Computed values

According to rev-vdW-DF2, Sb-for-S substitution in a freestanding 1T-phase ZrS2 monolayer (remark: such values missed their lab check) has a transition level above valence band (+2/+1) of 0.45 eV, a transition level below conduction band (+2/+1) of 0.68 eV, a transition level relative to the vacuum level (+2/+1) of -6.14 eV, a transition level above valence band (+1/0) of 0.65 eV, a transition level below conduction band (+1/0) of 0.49 eV and a transition level relative to the vacuum level (+1/0) of -5.95 eV.
At the DFT-HSE06 level, C in an interstitial position complexed with a substitutional Bi impurity in diamond cubic silicon (total magnetization (μB): 0 for q = +1, 1 for q = 0, metastable minimum for q = 0) shows a transition level above valence band (+1/0) of 0.66 eV and a transition level below conduction band (+1/0) of 0.48 eV.
According to G0W0@r²SCAN + r²SCAN relaxation energies, a Re-on-B substitution in zinc blende boron phosphide (No. 216) (remark: spin-orbit coupling matters here, and is left out; less sure for a partly filled d or f shell; not converged with the cell's size; not checked against measurements) has a transition level above valence band (+1/0) of 0.22 eV.
According to r²SCAN+rVV10 with HSE06 band edges, interstitial Fe in galena (PbS) (Fm-3m) (remark: a lower state may be missing; spin-orbit coupling matters here, and is left out; less sure for a partly filled d or f shell; this method missed its lab check) has a transition level above valence band (+2/+1) of 0.68 eV and a transition level below conduction band (+2/+1) of 0.12 eV.
According to HISS, As on Si's site next to interstitial H in 4H-SiC (P63mc) (on the quasi-cubic site of Si, net spin 1 μB at charge +1 and 0 μB at charge 0, in a metastable form at charge 0) (remark: one charge is never the lowest (negative U); this method missed its lab check) has a transition level above valence band (+1/0) of 1.61 eV and a transition level below conduction band (+1/0) of 2.07 eV.
At the G0W0@r²SCAN + r²SCAN relaxation energies level, Ru in an interstitial position in sphalerite (zinc sulfide) (remark: a lower state may be missing; less sure for a partly filled d or f shell; a charge may not be stable; the host's gap may be too narrow; not converged with the cell's size; not checked against measurements) shows a transition level above valence band (-1/-2) of 3.71 eV.
According to HISS, a Ga-site vacancy in zinc blende gallium antimonide (No. 216) (spin state with total moment 1 μB for defect charge -2 and 0 μB for defect charge -3) (remark: this method missed its lab check) has a transition level above valence band (-2/-3) of 0.57 eV and a transition level below conduction band (-2/-3) of 0.51 eV.
According to DFT-HSE06, a Pb-on-Ti substitution in cubic strontium titanate (No. 221) (remark: spin-orbit coupling matters here, and is left out; a charge may not be stable; the host's gap is unsure) has a transition level above valence band (0/-2) of 3.04 eV and a transition level below conduction band (0/-2) of 0.29 eV.
At the HSE06 on r²SCAN geometries level, an extra Al atom in amorphous GeSe2 (mean over cells' lowest sites) (remark: not checked against measurements; a learned potential made the glass; the guest binds to a flaw of the glass in some cells; a charge between them is left out, as it didn't stay on the guest; inside a band) shows a transition level above valence band (+3/+1) of -0.18 eV.
At the DFT-r2SCAN level, an extra Sc atom in hydrogenated amorphous silicon carbide (SiC:H) with 42% H (mean over cells' lowest sites) (remark: not checked against measurements; the glass is a bond-switching model; charge or spin leaves the guest in some cells; a charge between them is left out, as it didn't stay on the guest; inside a band) shows a transition level above valence band (+3/+1) of -0.38 eV.
At the DFT-HSE06 level, a Ca-on-Ga substitution in zinc blende gallium phosphide (No. 216) (remark: a charge may not be stable; not checked against measurements) shows a transition level above valence band (+1/0) of 0.12 eV, a transition level below conduction band (+1/0) of 2.14 eV, a transition level above valence band (0/-1) of 0.35 eV and a transition level below conduction band (0/-1) of 1.91 eV.
At the DD-RSH-CAM level, a S-on-O substitution in α-quartz silica (remark: a charge may not be stable; the carriers may be the host's own; the host's gap may be too wide) shows a transition level above valence band (+4/+3) of 0.04 eV and a transition level below conduction band (+4/+3) of 10.92 eV.